DFT-r2SCAN run on chromium(III) nitride (No. 194) finished: formation enthalpy = -0.8 eV atom⁻¹ [lab value: CrN (Fm-3m): formation enthalpy = -123.1 kJ/mol (298 K)]
DFT-r2SCAN run on AgKO (No. 139) finished: magnetic moment per atom = 0.0 Bohr magnetons per atom